First-principles data

Task: estimate the r2SCAN meta-GGA result for Ti₂Si₃ (Fdd2, orthorhombic).
Answer: DOS near EF (about ±0.2 eV) 0.555 states/eV per atom

Task: estimate the PBEsol+SOC result for Co3N (P-6m2).
Answer: DOS near EF (about ±0.2 eV) 0.793 states/eV per atom, largest local magnetic moment (spin contribution) 1.871 μB and maximum on-site orbital magnetic moment (absolute value) 0.084 μB

Q: What does r2SCAN meta-GGA give for Ni₅Nb (Cmmm, orthorhombic)?
A: The DOS near EF (about ±0.2 eV) is 0.837 states/eV per atom.

Task: estimate the DFT (PBEsol) result for PbCd₃Se₄ (Pmmm, orthorhombic) (lattice fixed to that of Ca₃PbSe₄).
Answer: DOS near EF (about ±0.2 eV) 0.137 states/eV per atom

Task: estimate the DFT (PBEsol) result for InPdSc (Cmcm, orthorhombic).
Answer: DOS near EF (about ±0.2 eV) 0.498 states/eV per atom, Voigt–Reuss–Hill shear modulus 30.24 GPa, Hill-averaged Young's modulus 82.92 GPa, direction-averaged ωp 4.866 eV, Drude ħω_p (ab-plane component) 4.154 eV and free-carrier plasma energy in the c direction 6.044 eV

Task: estimate the DFT (PBEsol) result for Zn₃Ge₅ (R3̄m, rhombohedral) (remark: doubtful).
Answer: DOS near EF (about ±0.2 eV) 0.330 states/eV per atom

Q: What does DFT (PBEsol) give for ZnY₂Sb₄ (P4̄m2, tetragonal)?
A: The DOS near EF (about ±0.2 eV) is 0.337 states/eV per atom, the Voigt–Reuss–Hill shear modulus is 36.59 GPa, the Hill-averaged Young's modulus is 92.88 GPa, the elastic stiffness constant C11 is 123.5 GPa, the elastic stiffness constant C12 is 58.91 GPa and the elastic stiffness constant C13 is 47.48 GPa.

Task: estimate the r2SCAN meta-GGA result for In2SiO (I-42d).
Answer: DOS near EF (about ±0.2 eV) 0.085 states/eV per atom

Task: estimate the DFT (PBEsol) result for ScLaP (I4/mmm, tetragonal).
Answer: DOS near EF (about ±0.2 eV) 1.335 states/eV per atom, Voigt–Reuss–Hill shear modulus 30.33 GPa, Hill-averaged Young's modulus 80.16 GPa, elastic stiffness constant C11 113.9 GPa, elastic stiffness constant C12 49.80 GPa and elastic stiffness constant C13 55.99 GPa

Q: What does r2SCAN-L give for BiSnPd₄ (F4̄3m, cubic)?
A: The DOS near EF (about ±0.2 eV) is 1.028 states/eV per atom.

Task: estimate the vdW-DF2 result for TaWNb4 (Cmmm).
Answer: DOS near EF (about ±0.2 eV) 1.178 states/eV per atom

Task: estimate the r2SCAN+D3(BJ) result for Cu₂AgSbTe₄ (I4̄2m, tetragonal) (+1.5% biaxial strain in (110), no Poisson relaxation).
Answer: DOS near EF (about ±0.2 eV) 0.180 states/eV per atom, elastic strain energy 4.738 meV/atom and average in-plane normal stress (+ tensile, − compressive) 1.695 GPa

Task: estimate the PBEsol+SOC result for BiAgCd (P6₃mc, hexagonal).
Answer: DOS near EF (about ±0.2 eV) 0.328 states/eV per atom

Q: What does HSE03 give for TiWP (Pmmn)?
A: The DOS near EF (about ±0.2 eV) is 0.497 states/eV per atom.

Q: What does TM give for FeSr₂O₂F₂ (I4/mmm, tetragonal)?
A: The DOS near EF (about ±0.2 eV) is 0.192 states/eV per atom, the electron spin polarization in an energy window around EF is -66.60 % and the largest local magnetic moment (spin contribution) is 3.213 μB.

Q: What does HSE06 hybrid DFT give for InAuBa (P6̄m2, hexagonal) (lattice fixed to that of BaPdIn)?
A: The DOS near EF (about ±0.2 eV) is 0.586 states/eV per atom and the mean carrier speed at the Fermi energy is 6.294 10⁵ m/s.